In2CdF4 in I4/mmm; vdW-DF2; cell volume per atom: 19.9 Å³/atom
TiRu4 in I4/m; PET-MAD-S 1.6 (machine-learned potential); bulk modulus K: 238 GPa